Compound  Symmetry  System  Theory  Remark  Result
a single Ni adatom at a close-packed step of Ir(100)  -  -  DFT (PBEsol)  the same calculation in r2SCAN+rVV10 missed its lab check on barriers; functionals disagree on its spin  energy barrier for adatom hops across the upper terrace 0.908 eV; edge-diffusion activation barrier at the lower step edge (hop mechanism) 0.835 eV; activation energy for hopping down over the step edge, starting at the upper edge 1.185 eV; Schwoebel barrier for hopping over the step edge (descent saddle less terrace saddle) 0.243 eV; energy barrier for an adatom at the upper step edge to descend by exchange with a step-edge atom 1.747 eV; additional step-edge barrier for exchange descent, taken as descent saddle energy minus terrace saddle energy 0.806 eV
clean InP(110) surface  -  etch step *InCl + Cl2(g) → *InCl-Cl + Cl (on 1 P), where Cl is shared with In (Cl2 splitting its Cl-Cl bond; once the site has reacted with 1 Cl2), 1.47 nm² slab cell  rev-vdW-DF2//r2SCAN+rVV10  not checked against measurements; a barrierless path may exist; a higher saddle may lie on the way; a lower path may exist; the saddle covers only a later part of the step; the saddle covers only part of the step  energy barrier for the back reaction 0.06 eV
cobalt disilicide (CoSi<sub>2</sub>)  Fm-3m  fluorite, sheared on the (111) plane in the [1-10] direction, all other stresses relaxed to zero  DFT (r2SCAN)  -  Si–Si distance for the most elongated Si–Si neighbor pair under 0% shear strain 2.656 Å; Si–Si distance for the most elongated Si–Si neighbor pair under 1.4% shear strain 2.681 Å; Si–Si distance for the most elongated Si–Si neighbor pair under 3.5% shear strain 2.723 Å; Si–Si distance for the most elongated Si–Si neighbor pair under 7% shear strain 2.803 Å; Si–Si distance for the most elongated Si–Si neighbor pair under 10.5% shear strain 2.905 Å
reactant complex of the gas-phase silylation Hf(N(CH3)2)4 + SiH2Cl2 → Hf(N(CH3)2)3(SiHCl2) + HN(CH3)2  -  S = 0  ωB97X-D3(BJ)  -  r_Hf–N (bond cleaved in the reaction) 2.24 Å; bond order (Mayer) of the Hf–N bond broken on going from reactants to products 0.52; r_H–Si (bond cleaved in the reaction) 1.48 Å; bond order (Mayer) of the H–Si bond broken on going from reactants to products 0.94; Hf–Si distance (bond formed in the reaction) 3.36 Å; Hf-Si Mayer bond order (bond formed by the reaction) 0.04
baddeleyite-type hafnium(IV) oxide  -  vacancy–W defect pair (V<sub>O</sub>–W<sub>Hf</sub>), oxygen site having 4 hafnium neighbours, mean distance 2.20 Å, excess of spin-up over spin-down worth 2 μB at charge 0 and 3 μB at charge -1, charge -1 relaxed to a metastable form  hybrid DFT (HSE06)  -  total mass-weighted distortion ΔQ (0/-1) 2.59 amu^½ Å; largest single-atom relaxation between charge states 0 and -1 0.15 Å
ordered Mg<sub>0.25</sub>Zn<sub>0.75</sub>Se  P-43m  Ar interstitial (Ar<sub>i</sub>), ordered alloy  DFT (r2SCAN)  the guest may have taken a host atom's site  Q<sub>Bader</sub>(Ar), q = +2 -0.06 e
Cl diffusion along the Σ5 (210)[001] symmetric tilt grain boundary in fcc Cu  -  -  RPBE  the same calculation in r2SCAN missed its lab check; may depend on the cell's width  Cl interstitial(cy) migration barrier along [1-20] 0.93 eV
isolated W adatom on Ag(111) at an A step (square microfacet)  -  -  transition-state theory on PBEsol with r2SCAN+rVV10's prefactor  the same calculation in r2SCAN+rVV10 missed its lab check on barriers; the adatom is metastable, as it's lower once it enters or rearranges the surface; the prefactor is assumed, and may be tenfold off; only a scale, as the barrier is under 3 kT  exchange rate per path for step descent at 25 °C 3e+11 s⁻¹; exchange rate per path for step descent at 100 °C 3.9e+11 s⁻¹; exchange rate per path for step descent at 250 °C 5.2e+11 s⁻¹; exchange rate per path for step descent at 400 °C 6.1e+11 s⁻¹